First-principles data

formula	case	theory	remark	Al 2p3/2 binding energy shift relative to the substrate peak [eV]
clean (0001)-oriented α-Al2O3 surface	surface Al atom (bonded to 3 O, and to F of the adsorbate; 0.2 Å above the adsorbate-free surface's top heavy atom) beside intact adsorbed CF4, adsorbate coverage of 0.73 per nm²	PBEsol ΔSCF on r²SCAN+rVV10 geometries	its lab check passed, but had no case like this	0.48